Simulation summary

Task: estimate the HSE06 result for a neutral Y vacancy (14-fold site) in Y6NiIn2 (P-62m) (27-atom cell, from the pure elements) (remark: doubtful: it includes the strain energy of another functional's geometry).
Answer: defect formation energy 2.1 eV

Task: estimate the r²SCAN+rVV10 result for a neutral Ni-on-Si antisite in tetragonal Ni6 S2 Si1 (No. 107) (36-atom host supercell, chemical potentials taken from the elemental phases) (remark: doubtful: it includes the strain energy of another functional's geometry).
Answer: defect formation energy 2.1 eV

Q: What does LDA give for a neutral missing Ni atom in tetragonal MgCoNi₂C (magnesium cobalt nickel carbide) (No. 123) (30-atom host supercell, chemical potentials taken from the elemental phases) (remark: doubtful: it includes the strain energy of another functional's geometry)?
A: The defect formation energy is 1.0 eV.

Task: estimate the r²SCAN+rVV10 result for a neutral missing Ti atom (14-fold site) in tetragonal Ti₄Fe₅Al intermetallic (No. 123) (40-atom host supercell, chemical potentials taken from the elemental phases) (remark: doubtful: it includes the strain energy of another functional's geometry).
Answer: defect formation energy 4.2 eV

Task: estimate the BEEF-vdW result for a neutral missing Ca atom (16-fold site) in monoclinic Ca₃Ni₆Cu₂Al intermetallic (No. 12) (36-atom host supercell, chemical potentials taken from the elemental phases) (remark: doubtful: it includes the strain energy of another functional's geometry).
Answer: defect formation energy 1.7 eV

Task: estimate the LDA result for a neutral Ag-on-Hf antisite in HfPt6Ag (P4/mmm) (32-atom cell, from the pure elements) (remark: doubtful: it includes the strain energy of another functional's geometry).
Answer: defect formation energy 5.2 eV

Q: What does PET-MAD-S 1.6 (machine-learned potential) give for a neutral Br-on-Au antisite in orthorhombic Fr₄AuBr₃ (francium gold bromide) (No. 65) (32-atom host supercell, chemical potentials taken from the elemental phases)?
A: The defect formation energy is -3.4 eV.

Task: estimate the r2SCAN result for a neutral Ta-on-Zn antisite in hexagonal Ti₂TaZn₆ intermetallic (No. 191) (27-atom host supercell, chemical potentials taken from the elemental phases).
Answer: defect formation energy 1.6 eV

Task: estimate the PBEsol result for a neutral Cd-on-Zn antisite in monoclinic Mg₂CdZnO₄ (magnesium cadmium zinc oxide) (No. 8) (32-atom host supercell, chemical potentials taken from the elemental phases).
Answer: defect formation energy 1.1 eV

Task: estimate the SevenNet-l3i5 (machine-learned potential) result for a neutral missing Ca atom (next to 12 Au and 4 Sn) in triclinic Ca₃Au₈Sn₃ intermetallic (No. 2) (28-atom host supercell, chemical potentials taken from the elemental phases).
Answer: defect formation energy 2.5 eV

Task: estimate the r2SCAN result for neutral interstitial O in tetragonal CoPd₆Zn intermetallic (No. 123) (32-atom host supercell, chemical potentials taken from the elemental phases).
Answer: defect formation energy 0.5 eV

Q: What does PBEsol give for neutral interstitial H in triclinic Ag₃Zn₄Al₄ intermetallic (No. 2) (33-atom host supercell, chemical potentials taken from the elemental phases)?
A: The defect formation energy is 0.5 eV.

Task: estimate the PBEsol result for a neutral missing Ga atom (site 3 of 3) in trigonal Al1 As1 Ga5 N5 (No. 143) (36-atom host supercell, chemical potentials taken from the elemental phases).
Answer: defect formation energy 6.8 eV

Q: What does MS1 give for a neutral H interstitial in La2NiZnO6 (C2/m) (40-atom cell, from the pure elements) (remark: doubtful: it includes the strain energy of another functional's geometry)?
A: The defect formation energy is 0.4 eV.

Task: estimate the rVV10 result for a neutral missing Se atom (site 10 of 10) in trigonal Hf₂Zr₂TiSe₁₀ (hafnium zirconium titanium selenide) (No. 156) (45-atom host supercell, chemical potentials taken from the elemental phases).
Answer: defect formation energy 3.5 eV

Q: What does vdW-DF2 give for a neutral Hg-on-Si antisite in tetragonal Hg2 Si1 Te4 (No. 121) (35-atom host supercell, chemical potentials taken from the elemental phases) (remark: doubtful: it includes the strain energy of another functional's geometry)?
A: The defect formation energy is 1.3 eV.